Simulation summary

Calculations on Pd3Au3Ag3InSn5 [R3] with DFT-r2SCAN (remark: doubtful: the cell and its end members may not have kept one structure) yield an energy relative to the composition-weighted average of PdAuAgSn$_2$ and PdAuAgIn$_2$ in their P3m1 forms of -7.342 meV atom⁻¹.